Computed values

## O vacancy in amorphous In-Ga-Sn-Zn oxide (In:Ga:Sn:Zn = 2:1:1:2)
HSE06 results
remark: a learned potential made the glass; not checked against measurements; the RPA puts such levels lower in energy; some of its traps are shallow in r2SCAN, and may ionise in a larger cell
spread (1σ) of the +2/0 defect transition level over sites: 0.35 eV
σ of ε(+2/0) over sites, after any downhill hop at each charge: 0.30 eV
SD over sites of the +2/0 charge transition level, without a site change between charge states: 0.40 eV

## N on O's site in amorphous In-Ga-Zn oxide (In:Ga:Zn = 1:1:4)
DD-PBE0 results
remark: a learned potential made the glass; not checked against measurements, and a related check on crystals missed; a single hole may be bound too weakly
spread (1σ) of the +1/0 defect transition level over sites: 0.44 eV
site-to-site standard deviation of the charge transition level ε(+1/0) relative to the VBM: 0.42 eV

## H interstitial in amorphous In-Hf-Zn-O (In:Hf:Zn = 3:1:2)
HSE06 results
remark: a learned potential made the glass; not checked against measurements; the RPA puts such levels lower in energy; some of its traps are shallow in r2SCAN, and may ionise in a larger cell
spread (1σ) of the +1/-1 defect transition level over sites: 0.21 eV
σ of ε(+1/-1) over sites, after any downhill hop at each charge: 0.19 eV